First-principles data

NaCdAs in Pnma was studied in HSE06, where its calculated direct band gap equals 0.29 eV.
Within HSE06, InBF4 in Pnma is found to have a calculated direct band gap of 5.38 eV.
Within r²SCAN+rVV10, Cs4PdAu2H12 in P4/mmm is found to have a calculated direct band gap of 3.04 eV.
CaSeO3 in P21/m was studied in optB86b-vdW, where its calculated direct band gap equals 3.31 eV.
LiZnPO4 in Pnma was studied in r²SCAN, where its calculated direct band gap equals 5.00 eV.
Cu2BeSiSe4 in I-4 was studied in HSE06, where its calculated direct band gap equals 2.37 eV.
Ruddlesden–Popper Cs3Cd2Cl7 was studied in HSE06, where its calculated direct band gap equals 4.40 eV.
NaTiO(PO4) in P21/c was studied in HSE06, where its calculated direct band gap equals 4.96 eV.
LuHfO3F in P-1 was studied in HSE06, where its calculated direct band gap equals 6.48 eV.
ZrNBr in P4/nmm was studied in r²SCAN+rVV10, where its calculated direct band gap equals 2.63 eV.
Within HSE06, Li3Au2I5 in C222 is found to have a calculated direct band gap of 3.33 eV and a calculated SOC-corrected band gap of 2.85 eV.
Within r²SCAN, Cs3ZnAlO4 in C2 is found to have a calculated direct band gap of 3.33 eV.